Computed values

crystal & system & method & remark & result \\
\hline
ZrRu/Ge(111) & - & DFT (r2SCAN) & - & interfacial energy 0.55 J m-2 \\
WC/diamond(111) & - & DFT (r2SCAN) & - & interfacial energy 4.83 J m-2 \\
TaN(11$\bar{2}$0) (P$\bar{6}$2m) covered by Ti$_{8}$C$_{5}$(01$\bar{1}$2) & - & r2SCAN+rVV10 & - & minimum atom–atom distance between film and substrate 1.50 Å \\
Pmc21 ScAlN2(010) [wurtzite (10-10)] on Pm-3m CsCl(110) & - & r2SCAN+rVV10 & - & work per unit area to separate the interface into two free surfaces 0.58 J m-2; minimum atom–atom distance between film and substrate 2.72 Å; interface dipole Δ 2.31 eV \\
Y$_{2}$GeO$_{5}$(10$\bar{1}$) covered by SrTe(100) & - & r2SCAN+rVV10 with HSE06 band edges & - & valence band offset E$_{v}$(SrTe) − E$_{v}$(Y$_{2}$GeO$_{5}$) 3.21 eV; conduction band offset E$_{c}$(SrTe) − E$_{c}$(Y$_{2}$GeO$_{5}$) -0.45 eV \\
Imm2 Cu2SnTe3(121) on Fm-3m Rb2Se(111) & - & r2SCAN+rVV10 with HSE06 band edges & this method failed a lab check: a barrier's change between two metals on one substrate & electron Schottky barrier 1.67 eV; hole Schottky barrier 0.96 eV \\
Ca$_{2}$Al$_{2}$O$_{5}$(010) covered by tetragonal GeO$_{2}$(100) & - & r2SCAN+rVV10 with HSE06 band edges & - & valence band offset E$_{v}$(GeO$_{2}$) − E$_{v}$(Ca$_{2}$Al$_{2}$O$_{5}$) -1.70 eV; conduction band offset E$_{c}$(GeO$_{2}$) − E$_{c}$(Ca$_{2}$Al$_{2}$O$_{5}$) -3.24 eV \\
Sr(111) on Hf-ended HfB2(0001) (aluminium diboride structure) & - & r2SCAN+rVV10 & - & reversible work per unit area to separate the interface into two free surfaces 2.04 J m-2; wetting angle θ 0 deg; equilibrium interface separation d$_{eq}$ 3.14 Å \\
P63/mmc Ti2AlC(0001) on P63/mmc Ti2GaC(0001) & - & r2SCAN+rVV10 & - & work per unit area to separate the interface into two free surfaces 4.97 J m-2; minimum atom–atom distance between film and substrate 2.80 Å; junction contact potential 0.27 eV \\
Gd$_{5}$Si$_{3}$/GaN(000$\bar{1}$) & - & r2SCAN with HSE06 band edges & this method failed its lab check; 4f levels left out & electron Schottky barrier 1.05 eV; hole Schottky barrier 2.10 eV \\
As in place of Si at the interface of GaP on Si(001) & 1.69×10¹⁴ per cm² & hybrid DFT (HSE06) & - & relative energy when substituting for Si in the bulk-like region of Si (main interface site = 0) 0.11 eV; E(Si site, 2nd atomic layer of Si) − E(main interface site) 0.00 eV \\
Sn/ZnO(000$\bar{1}$) & - & r2SCAN with HSE06 band edges & this method failed its lab check & electron Schottky barrier -0.10 eV; hole Schottky barrier 2.60 eV \\